a-In–Ga–Zn–O with cation ratio In:Ga:Zn = 1:3:6, O atom (bonded to 3 Zn; 3.41 Å from the defect) at an O vacancy (charge 0; the missing O was bonded to 2 Ga and 2 Zn; nearest metals Ga at 1.4 Å, Ga at 1.6 Å, Zn at 2.1 Å, Zn at 2.5 Å and Zn at 3.3 Å) by r2SCAN meta-GGA (remark: not checked against measurements; a learned potential made the glass; with the core hole its sign may differ) → initial-state ΔBE(O 1s) vs. the O mean in the defect-free film -0.66 eV, defect-induced initial-state shift in the O 1s binding energy of the same atom 0.03 eV
low-density amorphous InGaZnO₄ (5.53 g/cm³), O atom (bonded to 2 In, 1 Ga and 1 Zn; 2.84 Å from the defect) at an O vacancy holding two H (charge +2; as one H on metal and a hydroxyl; the missing O was bonded to 1 In, 1 Ga and 1 Zn; nearest metals Zn at 1.9 Å, In at 2.1 Å, Ga at 2.7 Å, Zn at 3.4 Å and Zn at 3.4 Å) by r2SCAN meta-GGA (remark: not checked against measurements; a learned potential made the glass; without the cell's charged background, about 0.2 eV higher per unit of positive charge; with the core hole its sign may differ) → initial-state ΔBE(O 1s) vs. the O mean in the defect-free film 0.39 eV, defect-induced initial-state shift in the O 1s binding energy of the same atom 0.11 eV
amorphous In₂O₃ (a-In₂O₃), O atom (bonded to 4 In; 2.68 Å from the defect) at interstitial H (charge -1; as H on metal; nearest metals In at 1.8 Å, In at 1.9 Å, In at 3.2 Å, In at 3.3 Å and In at 3.4 Å) by r2SCAN meta-GGA (remark: not checked against measurements; a learned potential made the glass; usually not the lowest form at this charge; includes a lasting rearrangement of the glass; without the cell's charged background, about 0.2 eV higher per unit of positive charge; with the core hole its sign may differ) → initial-state ΔBE(O 1s) vs. the O mean in the defect-free film 0.05 eV, defect-induced initial-state shift in the O 1s binding energy of the same atom 0.04 eV
a-In–Ga–Zn–O with cation ratio In:Ga:Zn = 2:1:1, O atom (bonded to 2 In and 1 Zn; 3.13 Å from the defect) at an O vacancy holding one H (charge +1; as H on metal; the missing O was bonded to 3 In and 1 Zn; nearest metals Zn at 1.9 Å, In at 2.1 Å, In at 2.5 Å, In at 2.6 Å and Zn at 3.5 Å) by r2SCAN meta-GGA (remark: not checked against measurements; a learned potential made the glass; without the cell's charged background, about 0.2 eV higher per unit of positive charge; with the core hole its sign may differ) → initial-state ΔBE(O 1s) vs. the O mean in the defect-free film 0.00 eV, defect-induced initial-state shift in the O 1s binding energy of the same atom 0.20 eV